Calculated properties

added nitrogen atom in amorphous Ru₃₇Ta₃₇N₂₆, in one cell, at the highest saddle of the easiest endless path, with nearby atoms Ta 1.93, Ru 1.98, Ta 2.12 Å away, without zero-point energy by PBEsol on rescaled r²SCAN geometries (remark: not checked against measurements; exchange with the host's own atoms wasn't searched, and may be easier; for H in metallic glasses such barriers are mostly above the measured ones; a learned potential made the glass) -> activation energy of permeation (per atom, from N2 gas) 0.84 eV, activation energy of diffusion 2.38 eV
added sulfur atom in amorphous Ti₄₂Si₈N₅₀, in one cell, at the highest saddle of the easiest endless path, with nearby atoms Ti 2.36, Ti 2.54, N 2.55, Ti 2.56, N 2.64, Ti 2.67, Ti 2.74, Ti 2.98 Å away, without zero-point energy by RPBE on rescaled r²SCAN geometries (remark: not checked against measurements; for H in metallic glasses such barriers are mostly above the measured ones; a learned potential made the glass) -> activation energy of permeation (per atom, from triplet S2 gas) 2.67 eV
added helium atom in amorphous Ti₃₇Al₂₇C₃₆, in one cell, at the highest saddle of the easiest endless path, with nearby atoms Al 2.14, Al 2.15, Al 2.20, C 2.24, C 2.35, Ti 2.51, Ti 2.53, Ti 2.95, Ti 3.17, Ti 3.20 Å away, without zero-point energy by r²SCAN (remark: not checked against measurements; a cell of the glass isn't fully settled; the settled glass's own saddles weren't calculated, which makes the barrier unsure; for H in metallic glasses such barriers are mostly above the measured ones; a learned potential made the glass) -> activation energy of permeation (per atom, from He gas) 2.65 eV
added helium atom in amorphous Ta₄N₅, in one cell, at the highest saddle of the easiest endless path, with nearby atoms N 1.88, N 1.88, N 1.90, Ta 1.98, Ta 2.44, Ta 2.48 Å away, without zero-point energy by r²SCAN (remark: not checked against measurements; for H in metallic glasses such barriers are mostly above the measured ones; a learned potential made the glass) -> activation energy of permeation (per atom, from He gas) 3.54 eV, activation energy of diffusion 2.90 eV
added boron atom in amorphous TiN, not ZPE-corrected, mean across cells by PBEsol on rescaled r²SCAN geometries (remark: not checked against measurements; an unconverged hop may be higher; for H in metallic glasses such barriers are mostly above the measured ones; a learned potential made the glass) -> activation energy of permeation (per atom, from α-rhombohedral B) 2.13 eV
added hydrogen atom in amorphous Ru₇₂B₂₈, in one cell, at the highest saddle of the easiest endless path, with nearby atoms Ru 1.71, Ru 1.74, Ru 1.76, B 1.93 Å away, without zero-point energy by RPBE on rescaled r²SCAN geometries (remark: the same calculation in r2SCAN missed its lab check on diffusion barriers; for H in metallic glasses such barriers are mostly above the measured ones; a learned potential made the glass) -> activation energy of permeation (per atom, from H2 gas) 0.75 eV, activation energy of diffusion 0.60 eV
added sulfur atom in amorphous Ru₅₀Ta₅₀, not ZPE-corrected, mean across cells by RPBE on rescaled r²SCAN geometries (remark: not checked against measurements; the chain of hops may not join up in DFT; for H in metallic glasses such barriers are mostly above the measured ones; a learned potential made the glass) -> activation energy of permeation (per atom, from triplet S2 gas) 0.67 eV, activation energy of diffusion 2.17 eV
added argon atom in amorphous Ti₃₅Al₁₅N₅₀, in one cell, at the highest saddle of the easiest endless path, with nearby atoms Ti 2.20, Al 2.32, Ti 2.33, N 2.41 Å away, without zero-point energy by RPBE on rescaled r²SCAN geometries (remark: not checked against measurements; for H in metallic glasses such barriers are mostly above the measured ones; a learned potential made the glass) -> activation energy of permeation (per atom, from Ar gas) 7.60 eV